Simulation summary

crystal, symmetry, system, theory, WF [eV]
orthorhombic Co1 Sc1 Si1, Pnma, (101) surface plane, DFT (r2SCAN), 3.35